- hexagonal La2O3 (P-3m1), C_O, net magnetization 1 μB (q = +1), 2 μB (q = 0), metastable geometry for q = +1: HISS (remark: one charge is never the lowest (negative U); a lower electronic state was found; such values missed their lab check) free-to-bound emission linewidth at 0 K (electron capture in charge state +1) 0.42 eV
- wurtzite AlN (P63mc), Ca on Al's site next to interstitial H, charge -1, spin 1/2, about Cs symmetry, nucleus: H with 3 Al at 2.00 to 2.10 Å, 4 N at 2.13 to 2.29 Å and 1 Ca at 2.27 Å, part of the defect and with the most spin: PBEsol on HSE06 geometries (remark: this charge is never the stable one) ¹H isotropic hyperfine coupling constant 905 MHz, axial component b of the ¹H hyperfine tensor (with A∥ = a + 2b) 2.12 MHz, Voronoi spin population of the atom 0.448 electrons